Computed values

formula; case; theory; remark; result
elementary step *H2O2 → 2 *OH on Rh(111) in the presence of 3.0 preadsorbed CH2CHCH2 species per nm²; surface cell area 1.01 nm²; rev-vdW-DF2; "this method missed its lab check on clean surfaces' barriers; any barrier to entering the layer is left out"; energy of the transition state relative to the gas-phase reactant -0.56 eV
reaction Ru(tmm)(CO)3* → Ru(tmm)(CO)2* + CO* on Ru(10-15) precovered with 2.4 tmm per nm²; 1.69 nm² cell, tmm: trimethylenemethane; optB88-vdW//rev-vdW-DF2; the same calculation in rev-vdW-DF2 missed its lab check on clean surfaces' barriers; energy of the transition state relative to the gas-phase reactant -2.94 eV
elementary step CH3CH2I* → C2H5* + I* on Ir(111) precovered with 1.9 cyclopentadienyl groups per nm²; surface cell area 1.61 nm²; r2SCAN+rVV10//rev-vdW-DF2; "the same calculation in rev-vdW-DF2 missed its lab check on clean surfaces' barriers; the layer has a lower arrangement that the search missed; any barrier to entering the layer is left out; further bonds break past the saddle"; energy of the transition state relative to the gas-phase reactant -0.85 eV
Ti(C6H6)2* → Ti(C6H6)* + C6H6* on C54-TiSi2(111) (Si-terminated) with 13.2 H/nm² preadsorbed; surface cell area 1.82 nm²; r2SCAN+rVV10//rev-vdW-DF2; "the same calculation in rev-vdW-DF2 missed its lab check on clean surfaces' barriers; the layer has a lower arrangement that the search missed; the surface itself rearranges; counts from the reactant's rearranged layer; the search may have missed a lower arrangement of the layer; may include a further rebuilding of the surface; any barrier to entering the layer is left out; DFT didn't follow the whole path; the saddle is mainly another motion than the bond's breaking"; energy of the transition state relative to the gas-phase reactant -0.13 eV
WSi2(112) surface reaction WOCl4* → WCl4* + O* (tetragonal structure, Si-terminated slab, 14.5 at./nm² of preadsorbed Si); surface cell area 1.24 nm²; rev-vdW-DF2; "this method missed its lab check on clean surfaces' barriers; the barrier may be too high, as the path starts above the reactants' lowest state; the saddle has no imaginary mode on a rigid slab; the search may have missed a lower arrangement of the layer; further bonds break past the saddle"; energy of the transition state relative to the gas-phase reactant -1.37 eV
reaction MoH2(EtCp)2* → MoH2(EtCp)* + (EtCp)* on Mo(110) precovered with 9.1 O per nm²; surface cell area 1.75 nm²; optB88-vdW//rev-vdW-DF2; the same calculation in rev-vdW-DF2 missed its lab check on clean surfaces' barriers; "energy of the transition state relative to the gas-phase reactant -3.20 eV; energy of the transition state less that on the clean surface, both relative to the gas 1.11 eV"
reaction Ni(PF3)4* → Ni(PF3)3* + PF3* on Al/Ni-terminated NiAl(110) precovered with 7.3 CH3 per nm²; surface cell area 1.64 nm²; RPBE//rev-vdW-DF2; -; "energy of the transition state relative to the gas-phase reactant 1.72 eV; energy of the transition state less that on the clean surface, both relative to the gas 0.06 eV"
reaction Ru(C6H6)(chd)* → Ru(chd)* + C6H6* on Al-terminated RuAl(100) precovered with 14.9 Al per nm²; 1.61 nm² cell, chd: 1,3-cyclohexadiene; RPBE//rev-vdW-DF2; "the barrier may be too high, as the path starts above the reactants' lowest state; the layer is metastable; DFT didn't follow the whole path"; energy of the transition state relative to the gas-phase reactant 1.92 eV
surface decomposition of SiI3OCH3* to SiI2OCH3* + I* on the Si termination of NbSi2(10-12); -; RPBE//rev-vdW-DF2; further bonds break past the saddle; energy of the transition state relative to the gas-phase reactant 0.55 eV
the reaction AlH3(N(CH3)3)* → AlH3* + N(CH3)3* on Al-terminated θ-CuAl2(001) precovered with 3.3 (Cp) per nm²; 1.83 nm² cell; optB88-vdW//rev-vdW-DF2; "the same calculation in rev-vdW-DF2 missed its lab check on clean surfaces' barriers; the barrier may be far too high, as the path may not begin at the reactant's lowest pose; the saddle has no imaginary mode on a rigid slab; the surface itself rearranges; the layer rearranges into a higher form than its reference, and a lower one may exist; the search may have missed a lower arrangement of the layer; any barrier to entering the layer is left out"; energy of the transition state relative to the gas-phase reactant -0.16 eV
surface reaction Si2H6* → SiH3SiH2* + H* on silicon-terminated TaSi2(10-12) precovered with 7.9 CH3/nm²; surface cell area 1.53 nm²; RPBE//rev-vdW-DF2; "the layer has a lower arrangement that the search missed; the layer rearranges into a higher form than its reference, and a lower one may exist; the barrier may be too low, as DFT didn't follow the whole path; any barrier to entering the layer is left out"; energy of the transition state relative to the gas-phase reactant 1.32 eV
elementary step SiH3Cl(ads) → SiH2Cl(ads) + H(ads) on PF3-precovered (2.9 nm⁻²) δ-Ni2Si(100) with Ni termination, indexed in the b < a < c setting; surface cell area 1.05 nm²; r2SCAN+rVV10//rev-vdW-DF2; the same calculation in rev-vdW-DF2 missed its lab check on clean surfaces' barriers; "energy of the transition state relative to the gas-phase reactant -1.83 eV; energy of the transition state less that on the clean surface, both relative to the gas 0.25 eV"
splitting of surface-bound MoO2Cl2 into adsorbed MoO2Cl and one chlorine adatom on the silicon-terminated (110) face of Mo3Si precovered with 11.8 oxygen atoms per square nanometer; surface cell area 1.35 nm²; RPBE//rev-vdW-DF2; "the layer has a lower arrangement that the search missed; the surface itself rearranges; the layer rearranges into a higher form than its reference, and a lower one may exist; any barrier to entering the layer is left out"; energy of the transition state relative to the gas-phase reactant 1.35 eV
decomposition of adsorbed SiI3OCH3 to adsorbed SiI2OCH3 and adsorbed I on silicon-terminated HfSi(210) (indexed with b < c < a); -; r2SCAN+rVV10//rev-vdW-DF2; "the same calculation in rev-vdW-DF2 missed its lab check; it probably has a faster way to split"; energy of the transition state relative to the gas-phase reactant -2.49 eV